Calculated properties

## reduced-density amorphous InGaZnO4 (ρ = 5.53 g cm⁻³), Ga atom (bonded to 4 O; 2.60 Å from the defect) at an O vacancy (charge 0; the missing O was bonded to 1 In, 1 Ga and 1 Zn; nearest metals Zn at 2.2 Å, In at 2.2 Å, Ga at 2.6 Å, Zn at 3.2 Å and Zn at 3.3 Å)
DFT (r2SCAN) results
remark: not checked against measurements; a learned potential made the glass; it may ionize in a larger cell; with the core hole its sign may differ
initial-state Ga 1s binding-energy shift (relative to its element's mean in the defect-free film): 0.39 eV
initial-state Ga 1s binding-energy shift (relative to the same atom without the defect): 0.35 eV